We ran PBEsol ΔSCF on r2SCAN+rVV10 geometries on a surface F atom (bonded to Si of the adsorbate; level with the adsorbate-free surface's top heavy atom) beside reacted SiMe3Cl (split into C3H9Si (on F) and Cl (on Zn)) on fluorinated wurtzite ZnO(10-10) with 11.9 F per nm² (surface coverage 0.75 nm⁻²) (remark: its lab check passed, but had no case like this; the surface is metastable, as it has a lower form; other products may be lower) and found that its binding energy Eb of the fluorine 1s level with respect to the vacuum level of the surface without adsorbates (calibrated to one measured line) is 691.98 eV. When an F atom (in C4F5; bonded to C; one of 4 alike) of reacted hexafluorobutadiene (split into C4F5 (on Hf and O) and F (on Hf)) on fluorinated monoclinic HfO2(001), with 7.6 bridging F per nm² (coverage 0.95 per nm²) is calculated with r2SCAN ΔSCF on r2SCAN+rVV10 geometries (remark: its lab check passed, but had no case like this; one of several forms of this termination; the surface is metastable, as it has a lower form; other products may be lower), the binding energy Eb of the fluorine 1s level with respect to the vacuum level of the surface without adsorbates (calibrated to one measured line) is 693.94 eV.